Simulation summary

compound; symmetry; functional; softest optical mode frequency at q = 0 (negative if unstable) [cm^-1]
trigonal Ga3AlSbAs3; P3m1; GFN1-xTB (tight binding); 27.42
monoclinic InCuSnS3; P21/m; DFT-r2SCAN; 27.19